Co2NiPd6 in Fmmm
functional: r²SCAN
spontaneous magnetization: 0.66 T
spin polarization ratio at the Fermi level: -61 %